Calculated properties

Formula  Case  Theory  Result
gas-phase oxidative addition Mo(EtCp)2 + HCl → MoH(EtCp)2Cl  -  ωB97X-D3(BJ)  first reactant's Hirshfeld charge on molybdenum 0.36 e; Cl–H bond length (reacting bond, second reactant) 1.28 angstrom; BO_Mayer(Cl–H) of the reacting bond in reactant 2 0.99; Hirshfeld atomic charge q(Cl) in the second reactant -0.13 e
the gas-phase oxidative addition MoCl4 + H2S → MoH(SH)Cl4  -  ωB97X-D3(BJ)  first reactant's Hirshfeld charge on molybdenum 0.61 e; S–H bond length (reacting bond, second reactant) 1.34 angstrom; BO_Mayer(S–H) of the reacting bond in reactant 2 0.99; Hirshfeld atomic charge q(S) in the second reactant -0.13 e
gas-phase reaction MoCp2 + Si(NH2)(OSiH3)3 → MoH(NHSi(OSiH3)3)Cp2  second reactant: a molecular model of an amino group on oxide; surface modeled: silicon oxynitride  ωB97X-D3(BJ)  first reactant's Hirshfeld charge on molybdenum 0.36 e; H–N bond length (reacting bond, second reactant) 1.01 angstrom; BO_Mayer(H–N) of the reacting bond in reactant 2 0.93
the gas-phase reaction MoCp2 + B(OH)(OSiH3)2 → MoH(OB(OSiH3)2)Cp2  second reactant: a molecular model of boron's hydroxyl; surface modeled: silica  ωB97X-D3(BJ)  first reactant's Hirshfeld charge on molybdenum 0.36 e; H–O bond length (reacting bond, second reactant) 0.96 angstrom; BO_Mayer(H–O) of the reacting bond in reactant 2 0.91